GaP (space group F-43m), on the lattice of GaAs by GGA-PBEsol → computed E_gap 0.84 eV [lab value: unstrained GaP (zincblende, F-43m): band gap = 2.25 eV (indirect)]